First-principles data

compound & symmetry & method & result \\
\hline
tetragonal ZrNTe & P4/nmm & DFT-r2SCAN & density 5.64 g/cc; energy relative to competing phases 163 meV/atom; crystal binding energy relative to isolated atoms 5.46 eV atom⁻¹; density of states at the Fermi level 0.24 per eV per atom \\
orthorhombic W$_{3}$Bi$_{2}$O$_{12}$ & Pca2$_{1}$ & DFT-r2SCAN & density 8.35 g/cc; energy relative to competing phases 0 meV/atom; crystal binding energy relative to isolated atoms 5.75 eV atom⁻¹ \\